How well do first-principles methods describe LiGe (I41/amd)?

Lattice constant c. Calculations give 22.87 Å with DFT (PBEsol). Measurements give 23.282 Å (high-pressure phase, powder).

Lattice constant a. Calculations give 4.016 Å with DFT (PBEsol). Measurements give 4.053 Å (high-pressure phase, powder).